First-principles data

SevenNet-0 (machine-learned potential) predicts that a neutral Cd-on-Zn antisite defect (Cd$_{Zn}$) (site 1 of 2) in Mg$_{2}$CdZn$_{2}$O$_{5}$ in R3m (30-atom simulation cell, with respect to the elemental phases) has an E$_{form}$ of 1.0 eV.
PET-OMat-S (machine-learned potential) gives a neutral Cd vacancy in CdZnO2 in R3m (28-atom cell, from the pure elements) an E$_{form}$ of 4.6 eV.
DFT (PBEsol) gives a neutral Ta monovacancy (V$_{Ta}$) in TaNbN in P3m1 (27-atom simulation cell, with respect to the elemental phases) an E$_{form}$ of 2.8 eV.
DFT (r2SCAN) predicts that a neutral C vacancy (next to 6 Mo) in WMo2C3 in P-6m2 (24-atom cell, from the pure elements) has an E$_{form}$ of 2.6 eV.